Simulation summary

Q: What does DFT (r2SCAN) give for the Y-Mg-Ni compound YMg6Ni6 (Immm, orthorhombic)?
A: The mean Bader charge on yttrium atoms is 1.44 e, the mean Bader charge on magnesium atoms is 1.43 e and the mean Bader charge on nickel atoms is -1.67 e.

Task: estimate the r²SCAN+rVV10 result for Nb3SeI6Cl (P3m1, trigonal).
Answer: V/N 30.3 Å3/atom

Q: What does r²SCAN+U give for Li3Co3(PO4)4 (P1)?
A: The net magnetization is 0.079 T.

Q: What does r²SCAN+SOC give for the potassium sodium scandium bromide KNa2ScBr6 (R3, rhombohedral)?
A: The valence-band spin splitting Δ_v is 0.00 meV and the spin splitting Δ_CB is 3 meV.

Q: What does DFT (r2SCAN) give for Y2ScAgC (P4/mmm)?
A: The V/N is 21.7 Å3/atom.

Task: estimate the DFT (r2SCAN) result for the magnesium zinc silicide Mg2ZnSi2 (P-1, triclinic).
Answer: mean Bader charge on magnesium atoms 1.58 e, mean Bader charge on zinc atoms -0.11 e and mean Bader charge on silicon atoms -1.53 e

Task: estimate the DFT (r2SCAN) result for Ba2Pd6GeTe (C2/m, monoclinic).
Answer: formation energy from the elements -0.69 eV atom⁻¹

Task: estimate the DFT (r2SCAN) result for the Ca-Ag-In-Ga compound Ca2Ag4InGa3 (P-4m2, tetragonal).
Answer: ħω_p 6.09 eV, Fermi velocity v_F (rms) 7.98 ×10⁵ m/s, ρλ 10.9 ×10⁻¹⁶ Ω m², min. plasma freq. 5.42 eV, ħω_p (max) 6.40 eV and ρλ along the most favorable axis 9.84 ×10⁻¹⁶ Ω m²

Q: What does DFT (r2SCAN) give for the titanium palladium antimonide TiPd12Sb3 (P4/mmm, tetragonal)?
A: The antimony 5p occupation number per atom is 3.1 and the centre of gravity of the occupied Sb 5p states with respect to the Fermi energy is -4.95 eV.

Q: What does r²SCAN+rVV10 give for Pb2SnGeS5 (Cmc2_1, orthorhombic)?
A: The average atomic basin volume of lead from Bader analysis is 23.5 Å³, the average atomic basin volume of tin from Bader analysis is 23.5 Å³, the average atomic basin volume of germanium from Bader analysis is 13.4 Å³ and the average atomic basin volume of sulfur from Bader analysis is 27.1 Å³.

Task: estimate the r²SCAN+rVV10 result for copper indium selenophosphate (CuInP2Se6) (P-31c, trigonal).
Answer: m* of holes parallel to the (001) plane 2.9 m_0 and effective mass of holes in the c direction 2.1 m_0

Task: estimate the r²SCAN+rVV10 shifted to the HSE06 gap result for C16H14N2O10 (P-1).
Answer: zero-frequency electronic refractive index 1.83, ion-clamped dielectric constant 3.34, refractive index at 589 nm 1.92, static electronic birefringence 0.609, Δn at 589 nm 0.785 and direct-transition absorption onset at α = 1 × 10⁴ cm⁻¹ 3.08 eV

Task: estimate the DFT (r2SCAN) result for Ac4Cu3GaO12 (Im-3m).
Answer: modulus of the Cu atomic spin moment with SO coupling 0.76 μB

Q: What does DFT (r2SCAN) give for K2Ba(SO4)2 (R-3m)?
A: The r²SCAN bandgap excluding SOC is 6.73 eV.

Task: estimate the r²SCAN+U result for Li2CrCl4 (C2/c).
Answer: bandgap pressure coefficient α_P -80.7 meV/GPa, calculated hydrostatic deformation potential of the gap (dE_g/dlnV) 2.32 eV, calculated dE_g^dir/d ln V 2.05 eV, d(log moment)/d(log volume) 0.08 and B 28.7 GPa

Task: estimate the DFT (r2SCAN) result for filled skutterudite ThFe4P12.
Answer: modulus of elasticity in shear 151 GPa, E 350 GPa, Poisson's ratio (μ) 0.16, volumetric mass density 5.83 g/cm^3, B 171 GPa and Ranganathan–Ostoja-Starzewski anisotropy index 0.01

Q: What does DFT (r2SCAN) give for the Ca-Ir-Zn compound Ca2IrZn6 (P-3m1, trigonal)?
A: The single-crystal elastic constant C11 is 117 GPa, the single-crystal elastic constant C12 is 39.2 GPa, the single-crystal elastic constant C13 is 66.4 GPa, the single-crystal elastic constant C33 is 106 GPa, the single-crystal elastic constant C44 is 35.6 GPa and the single-crystal elastic constant C14 is 22.7 GPa.

Q: What does r²SCAN+rVV10 shifted to the HSE06 gap give for RbLiMnTe2 (I-4m2)?
A: The zero-frequency electronic refractive index is 2.28, the ion-clamped dielectric constant is 5.18, the refractive index at 589 nm is 2.43, the static electronic birefringence is 0.067, the Δn at 589 nm is 0.104 and the Abbe's number is 9.8.

Task: estimate the r²SCAN+rVV10 result for the barium indium arsenide BaInAs (P3m1, trigonal).
Answer: energy offset between the first and second valence bands 1.33 eV

Task: estimate the r²SCAN+U result for SrEu2SbBr3 (P4/mmm, tetragonal).
Answer: avg. spin mag. moment per Eu (own + induced) 6.97 μB

Q: What does hybrid DFT (HSE06) give for SrC2 (C2/m)?
A: The calculated minimum direct energy gap is 3.99 eV and the calculated E_g^SOC is 3.71 eV.

Task: estimate the r²SCAN+rVV10 result for Sn3Sb2Se6 (P-3, trigonal).
Answer: density of states at the Fermi level 0.024 per eV per atom

Task: estimate the DFT (r2SCAN) result for the Cu-Ga compound Cu5Ga3 (Cmmm, orthorhombic).
Answer: ε_2 at 0.5 eV excluding the intraband (Drude) term 52, ε_2 at 0.75 eV excluding the intraband (Drude) term 33, ε_2 at 1 eV excluding the intraband (Drude) term 27, ε_2 at 1.25 eV excluding the intraband (Drude) term 30, ε_2 at 1.5 eV excluding the intraband (Drude) term 26 and ε_2 at 2 eV excluding the intraband (Drude) term 16

Task: estimate the r²SCAN+rVV10 result for the cesium iron sulfide Cs3Fe2S4 (Pnma, orthorhombic).
Answer: single-crystal elastic constant C11 42.9 GPa, single-crystal elastic constant C12 16.2 GPa, single-crystal elastic constant C13 14.2 GPa, single-crystal elastic constant C22 50.5 GPa, single-crystal elastic constant C23 16.9 GPa and single-crystal elastic constant C33 44.0 GPa

Q: What does DFT (r2SCAN) give for HfTiCSb (P-6m2)?
A: The ħω_p is 4.72 eV, the Fermi velocity v_F (rms) is 5.02 ×10⁵ m/s, the ρλ is 11.6 ×10⁻¹⁶ Ω m², the min. plasma freq. is 3.47 eV, the ħω_p (max) is 5.23 eV and the ρλ along the most favorable axis is 9.45 ×10⁻¹⁶ Ω m².

Q: What does r²SCAN+rVV10 give for the strontium tin telluride Sr5Sn2Te2 (Cmce, orthorhombic)?
A: The average atomic basin volume of strontium from Bader analysis is 21.9 Å³, the average atomic basin volume of tin from Bader analysis is 50.3 Å³ and the average atomic basin volume of tellurium from Bader analysis is 54.0 Å³.

Task: estimate the DFT (r2SCAN) result for the La-Pt-Zn compound LaPt2Zn9 (I4_1/amd, tetragonal).
Answer: ε_1 at 633 nm -8.9 and absorptive part ε_2 of the complex permittivity for 633 nm light 23

Task: estimate the r²SCAN+rVV10 result for the rubidium palladium platinum arsenide Rb4PdPtAs2 (C2/m, monoclinic).
Answer: net magnetization 0.13 μ_B/atom

Q: What does DFT (r2SCAN) give for the Y-Ag-Al compound YAgAl2 (R-3m, rhombohedral)?
A: The R at λ = 450 nm is 55 %, the R at λ = 550 nm is 53 %, the R at λ = 633 nm is 52 % and the R at λ = 650 nm is 52 %.

Task: estimate the r²SCAN+rVV10 result for La6SbTe3S2 (C2/m).
Answer: lightness in the CIE L*a*b* color space 52, CIELAB a* (+ red, − green) -6, color parameter b* -7 and C*_ab 9

Q: What does DFT (r2SCAN) give for the barium rhodium silicide BaRh2Si2 (Fddd, orthorhombic)?
A: The lightness in the CIE L*a*b* color space is 68, the CIELAB a* (+ red, − green) is 4, the color parameter b* is 3 and the C*_ab is 5.

Task: estimate the r²SCAN+rVV10 result for the strontium lanthanum arsenide SrLa5As6 (C2/m, monoclinic).
Answer: ħω_p 2.41 eV, Fermi velocity v_F (rms) 3.29 ×10⁵ m/s, ρλ 31.0 ×10⁻¹⁶ Ω m², min. plasma freq. 2.35 eV, ħω_p (max) 2.52 eV and ρλ along the most favorable axis 28.0 ×10⁻¹⁶ Ω m²